formula & space group & system & method & remark & result & lab value \\
\hline
Ba2SiAs4 & I-42d & - & r2SCAN & - & formation energy from the elements -0.91 eV per atom & - \\
Tb3Au5Zn6 & Immm & (123) surface & r2SCAN & - & specific surface energy 1.11 J m⁻² & - \\
Ba1 Ca1 Sn6 & P4/mmm, no. 123 & - & LDA & - & elastic shear modulus 29 GPa; E-modulus 74 GPa & - \\
galena (PbS) & Fm-3m & - & r2SCAN & - & elastic shear modulus 32 GPa; E-modulus 81 GPa & shear modulus = 33 GPa (cubic, polycrystal, 293 K), Young's modulus = 70.2 GPa (rock salt, ultrasonic sound velocity) \\
Al4 Ir3 Os1 & R-3m, no. 166 & - & r2SCAN & - & volume 13.4 A^3/atom & - \\
Cu2AuVSe4 & P-42m & temperature: 600, bands: hse06, carriers: holes, doping: 19 & derived from AMSET without the carriers' screening of phonons (r2SCAN's bands fitted to HSE06's, with spin-orbit coupling), and from the phonons' Boltzmann equation (r2SCAN) & - & dimensionless figure of merit at 600 K, optimized over hole concentration, with the phonon thermal conductivity scaled from 300 K 1.10 & - \\
Be2 Pd1 Rh1 & Fm-3m, no. 225 & wavelength: 633, thickness: 10 & PBEsol, from the optical spectrum & - & free-carrier plasma frequency ωp 6.75 eV & - \\
Po2 Te3(11-23) surface & R-3m, no. 166 & - & r2SCAN+rVV10 & perhaps lowered by a distortion & specific surface energy 0.31 J m⁻² & - \\
Ga2 Ge3 Ir4 Zn1(011) surface & P21212, no. 18 & - & r2SCAN & - & specific surface energy 1.46 J m⁻² & - \\
MgSi(BO3)2 & R-3 & - & HSE06+D3 & - & calculated band gap 7.88 eV & - \\
Au1 Cs1 Zn1 & R-3m, no. 166 & - & r2SCAN & - & formation energy from the elements -0.24 eV per atom & - \\
As2 Be3 Si1 Te2 & P-4m2, no. 115 & - & r2SCAN+rVV10 & - & elastic shear modulus 53 GPa; E-modulus 127 GPa & - \\